amorphous In-Zn-O with In:Zn = 1:2, O atom (bonded to 2 In and 2 Zn; to 1 In and 3 Zn without the defect; 2.72 Å from the defect) at an O vacancy with one H 3.9 Å away (charge -1; as H on metal; the missing O was bonded to 1 In and 3 Zn; the metals nearest to the vacant site are In at 1.7 Å, Zn at 1.8 Å, In at 2.4 Å, In at 2.5 Å and Zn at 3.2 Å)
functional: LAK on r2SCAN geometries
remark: such values missed their lab check; a learned potential made the glass; it may ionize in a larger cell; metals trap two of the electrons, and in HSE06 such forms are almost never as stable as charge +1; includes a lasting rearrangement of the glass; the sign means little, as η is near 1
¹⁷O quadrupolar coupling constant C_Q: 1.94 MHz

amorphous In-Zn-O with In:Zn = 5:1, O atom (bonded to 4 In; 2.99 Å from the defect) (the lower in coupling of 2 such) at an O vacancy with one H 2.8 Å away (charge -1; as H on metal; the missing O was bonded to 2 In and 1 Zn; the metals nearest to the vacant site are In at 1.8 Å, Zn at 1.9 Å, In at 2.5 Å, Zn at 2.7 Å and In at 3.6 Å)
functional: LAK on r2SCAN geometries
remark: such values missed their lab check; a learned potential made the glass; it may ionize in a larger cell; metals trap two of the electrons, and in HSE06 such forms are almost never as stable as charge +1
¹⁷O quadrupolar coupling constant C_Q: -1.69 MHz